* P3221 CaIr2P2(10-10) on P-3m1 HfS2(0001): r2SCAN+rVV10 work of separation 1.02 J/m², shortest distance across 2.47 Å, interface dipole -1.64 eV
* film of cubic ScAl$_{3}$ (111) on fcc Cu (111), lattice match 4: r2SCAN+rVV10 work of separation 3.07 J/m², shortest distance across 2.38 Å, contact potential -0.550 eV